Simulation summary

According to GGA-PBE, cubic K₂SeBr₆ (Fm3̄m) (ε_[110] = -0.5%, uniaxial) has a strain-induced change in total energy of 0.051 meV atom⁻¹ and a longitudinal stress in uniaxial tension (+) or compression (−) of -0.076 GPa.
According to PBE+D3(BJ), hexagonal HfVS₄ (P6̄m2) has a formation energy from the elements of -1.16 eV/atom.